DFT results

We ran HSE06 on Mg2PI (R3m, No. 160) and found that its calculated smallest direct gap is 2.591 eV.

We ran HSE06 on ordered MgS0.5Te0.5 (R3m, No. 160) and found that its calculated smallest direct gap is 2.331 eV.

When Al2GaSc2N5 (R3m, No. 160) (using the Sc2InAl2N5 cell parameters) is calculated with evGW@r2SCAN, the calculated smallest direct gap is 3.284 eV.

We ran DD-RSH-CAM on Na2Bi2O2SSe (P4mm) (-0.75% uniaxial strain along [001]) and found that its calculated smallest direct gap is 2.331 eV.

When ZnPb3STe2Se (Pm, No. 6) (uniaxially strained by -2.4% along [001]) is calculated with HSE03, the calculated smallest direct gap is 1.105 eV.

We ran HSE03 on AlBN2 (Pm, No. 6) (at 10 GPa) and found that its calculated smallest direct gap is 4.173 eV.

When Zn5MgS6 (P3m1, No. 156) is calculated with GW (G0W0@HSE06), the calculated smallest direct gap is 4.013 eV.

We ran DD-r2SCANH on Cs2HgSiSe4 (I-4) (on the lattice of Cs2HgGeSe4) and found that its calculated smallest direct gap is 2.835 eV.

We ran M05 on ordered Mg0.5Cd0.5Te (P-4m2, No. 115) and found that its calculated smallest direct gap is 3.365 eV.

We ran r2SCANh on PdScAs (F-43m, No. 216) (using the ScPdSb cell parameters) and found that its calculated smallest direct gap is 0.451 eV.

When KSeO2F (P2_1/m, No. 11) (uniaxially strained by +1.6% along [100]) is calculated with r2SCAN, the calculated smallest direct gap is 3.876 eV.

We ran HSE06 on GeSiCSn (Cc, No. 9) (at 10 GPa) and found that its calculated smallest direct gap is 0.391 eV.